We ran LAK ΔSCF on r2SCAN geometries on a Ga atom (neighbours O at 1.84, 1.87 and 1.89 Å; H at 1.60 Å; nearest metal Zn at 2.72 Å; 1.6 Å from the defect) at interstitial H (charge -1; as H on metal; nearest metals Ga at 1.6 Å, Zn at 1.8 Å, Zn at 2.9 Å, Ga at 3.1 Å and Zn at 3.5 Å) in amorphous InGaZnO4 (remark: not checked against measurements; a learned potential made the glass; usually not the lowest form at this charge; includes a lasting rearrangement of the glass; without the cell's charged background, about 0.2 eV higher per unit of positive charge) and found that its core-level Ga 2p binding-energy shift (relative to its element's mean in the defect-free film) is 0.11 eV.